Simulation summary

compound, symmetry, functional, remark, ΔH_mix relative to As2OS2 (Cmc21) and Sb2OS2 (Cmc21) [meV/atom]
monoclinic Sb3AsO2S4, Cm, rVV10, doubtful: the cell and its end members may not have kept one structure, 6.940
monoclinic SbAs3O2S4, Cm, LDA, doubtful: it includes the strain energy of another functional's geometry, 21.44